Calculated properties

r²SCAN gives Sr2ZrO4 (Pbam) (at 600 K) a median free path (heat carriers) of 11 nm, a median speed (heat carriers) of 3.1 km/s and a median lifetime (heat carriers) of 3.3 ps.
r²SCAN predicts that KErW2O8 (potassium erbium tungsten oxide) (C2/c) (evaluated at temperature T = 300 K) has a median free path (heat carriers) of 14 nm, a median speed (heat carriers) of 2.3 km/s and a median lifetime (heat carriers) of 6.0 ps.
r²SCAN gives intermetallic NbCoSn (F-43m) (evaluated at temperature T = 300 K) a median free path (heat carriers) of 57 nm, a median speed (heat carriers) of 3.0 km/s and a median lifetime (heat carriers) of 14 ps.
r2SCAN+rVV10 gives zinc-blende MgSe (F-43m) (at 300 K) a median free path (heat carriers) of 84 nm, a median speed (heat carriers) of 2.6 km/s and a median lifetime (heat carriers) of 30 ps.